First-principles data

| formula | space group | case | method | remark | ionization potential (IP) [eV] |
|---|---|---|---|---|---|
| ZrSnSe4 | Imm2, no. 44 | atomically thin sheet, 2-layer-thick film | HSE06 | doubtful: this k-mesh is coarse for a metal | 5.8 |
| Ag2TlAsS4 | I222, no. 23 | (010)-oriented surface, t_film = 16.9 Å | SCAN+rVV10 | doubtful: the cells may differ in a second way, such as a distortion that only some of them made, so their differences needn't come from the stated change | 5.5 |